Calculated properties

* tantalum nickel sulfide [#63], 2D sheet, 2-layer: rev-vdW-DF2 workfunction 5.66 eV
* (11-20) bismuth-I surface, thickness t = 9.2 Å: GGA-PBE workfunction 4.01 eV [observed: Bi (R-3m): work function 4.31 eV (298 K, photoelectric)]